Within r2SCAN+rVV10 shifted to the HSE06 gap, C3H14AgClN6OS3 (P-1) is found to have a principal refractive index at 589 nm (axis inclined 42° to c) of 1.80, a principal refractive index at 589 nm (axis inclined 48° to c) of 1.87 and a n(589 nm) at 36° from the b axis of 1.94.
beta-CuGaO₂ was studied in r2SCAN shifted to the HSE06 gap, where its refractive index along the a axis at 589 nm equals 2.49, its RI at 589 nm (along b) equals 2.24 and its refractive index at 589 nm for light polarized along c equals 2.64.